Calculated properties

amorphous Si₃N₄ with 4.3×10¹⁴ cm⁻² NH₂ and 4.3×10¹⁴ cm⁻² NH, reaction Mo(CO)6 → MoC6O6(NH2)* (in which the surface's Si-N bond parts, with what it took from the surface in brackets) at a full inhibitor layer of benzenethiol (bound by PhSH + NH2* → C6H5S* + NH3; 3.4 per nm²), less one molecule per cell,, 1.16 nm² cell, gas at 10 Pa | transition-state theory on HSE06-D3(BJ)//r2SCAN+rVV10 (remark: not checked against measurements; its edge-sharing tetrahedra may be unusually reactive; one patch of a glass that a learned potential made; the slab has a lower form; with estimated vibrations) | log10 of the rate constant of the reaction from the adsorbed state in s⁻¹ (250 °C) -3.1
a-Al₂O₃ with an OH site density of 7.2 sites/nm², reaction O-[C4H12NSi]* + HfCl4 → O-HfCl3* + [C4H12NSi]Cl at a full inhibitor layer of bis(dimethylamino)dimethylsilane (bound by SiMe2(NMe2)2 + H* → SiC4H12N* + C2H7N; 1.8 per nm²), 1.11 nm² cell, gas at 10 Pa | transition-state theory on ωB97M-V//r2SCAN+rVV10 (remark: not checked against measurements; an unconfirmed saddle; one patch of a glass that a learned potential made; the slab has a lower form; with estimated vibrations) | log10 of the rate constant of the reaction from the adsorbed state in s⁻¹ (250 °C) -7.5
a-SiO₂ with an OH site density of 4.1 sites/nm², reaction phenol → OPh* + H* (by O-H scission, opening one of the surface's Si-O bonds), 1.45 nm² cell, gas at 10 Pa | transition-state theory on rev-vdW-DF2//r2SCAN+rVV10 (remark: this method missed its lab check on sticking probabilities; a lower path may exist; one patch of a glass that a learned potential made; the adsorbed and transition states count from slightly different forms of the surface; the slab has a lower form; with estimated vibrations) | log10 of the rate constant of the reaction from the adsorbed state in s⁻¹ (250 °C) -0.8
pristine W(110), reaction Hf(OiPr)4 → Hf(OiPr)3* + OiPr* (Hf(OiPr)4 = tetraisopropoxohafnium) at a full inhibitor layer of acetylacetone (enol) (bound by Hacac → C5H7O2* + ½ H2; 2.7 per nm²), 1.48 nm² cell, gas at 10 Pa | transition-state theory on optB88-vdW//r2SCAN+rVV10 (remark: not checked against measurements; an unconfirmed saddle; with estimated vibrations) | log10 of the rate constant of the reaction from the adsorbed state in s⁻¹ (250 °C) -17.7
amorphous HfO2 with 6.7 OH per nm², reaction C3H9Si* + H2 → C3H10Si + H* at a full inhibitor layer of (dimethylamino)trimethylsilane (bound by SiMe3(NMe2) + H* → SiC3H9* + C2H7N; 2.5 per nm²), 1.19 nm² cell, gas at 10 Pa | transition-state theory on HSE06-D3(BJ)//r2SCAN+rVV10 (remark: r2SCAN+rVV10 missed its lab check on layers' densities and losses; one patch of a glass that a learned potential made; with estimated vibrations) | log10 of the rate constant of the reaction from the adsorbed state in s⁻¹ (250 °C) -12.8
bare Ru(0001), reaction Ru(dmbd)(CO)3 → C9H9O3Ru* + H* (by C-H scission; Ru(dmbd)(CO)3 = tricarbonyl(2,3-dimethylbutadiene)ruthenium) at a full inhibitor layer of butylphosphonic acid (bound by BuPO3H2 → PC4H10O3* + ½ H2; 5.7 per nm²), 1.57 nm² cell, gas at 10 Pa | transition-state theory on optB88-vdW//r2SCAN+rVV10 (remark: not checked against measurements; a structure isn't fully relaxed; a surface atom is drawn up, over an unknown barrier; from a constrained structure, not a true saddle; the reference layer relaxed to a lower form; with estimated vibrations) | log10 of the rate constant of the reaction from the adsorbed state in s⁻¹ (250 °C) -63.5